Computed values

Compound; System; Functional; Remark; Binding energy E_b of the silicon 2p3/2 level with respect to the vacuum level of the surface without adsorbates (calibrated to one measured line) [eV]
am-HfO2 with a surface OH concentration of 6.7 per nm²; Si atom (bonded to 2 Cl, and to O of the surface) of intact adsorbed SiCl2, 0.84 nm⁻² coverage; HSE06 ΔSCF on r2SCAN+rVV10 geometries; "its lab check passed, but had no case like this; one small patch, and a learned potential made the glass; a bond of the surface opens"; 105.40